DFT results

DFT (PBEsol) run on La8Ru3Pt2 in P-1 finished: average DOS within approximately ±0.4 eV of the Fermi level = 0.709 states/eV per atom
DFT (r2SCAN) run on Ti2ZrMoSe8 in C2/m, sheet, 1 layer finished: average DOS within approximately ±0.2 eV of the Fermi level = 0.263 states/eV per atom, electron spin polarization in an energy window around E_F = 72.24 %, highest spin magnetic moment among all atomic sites = 1.618 Bohr magnetons
hybrid DFT (HSE06) run on Ga2AsBi in I-42d finished: calculated E_gap (HOMO-LUMO) = 0.075 eV
DFT (PBEsol) run on Mn2Fe3Al4, slab cut parallel to the (10-10) plane, thickness ≈ 14 Å, indices referred to the ordered cell, Si substituted for the outermost Al finished: average DOS within approximately ±0.2 eV of the Fermi level = 0.813 states/eV per atom, electron spin polarization in an energy window around E_F = -20.44 %, highest spin magnetic moment among all atomic sites = 3.320 Bohr magnetons